First-principles data

compound & symmetry & method & average net Bader charge per Mg atom [e] & average net Bader charge per Pd atom [e] & average net Bader charge per Al atom [e] \\
\hline
MgPd$_{3}$Al$_{2}$ & P4/mmm & r²SCAN & 1.58 & -1.77 & 1.86 \\